DFT results

We ran r2SCAN on an O atom (bonded to 3 In and 1 Ga; 3.61 Å from the defect) at interstitial H (charge -1; as H on metal; nearest metals Zn at 1.6 Å, Zn at 1.8 Å, In at 2.7 Å, In at 2.7 Å and Zn at 3.2 Å) in amorphous InGaZnO4 (remark: not checked against measurements; a learned potential made the glass; usually not the lowest form at this charge; includes a lasting rearrangement of the glass; without the cell's charged background, about 0.2 eV higher per unit of positive charge; with the core hole its sign may differ) and found that its initial-state contribution to the O 1s binding energy shift from the average over O atoms in the defect-free film is 0.02 eV and its initial-state contribution to the O 1s binding energy shift, referenced to the same atom with no defect present is 0.03 eV.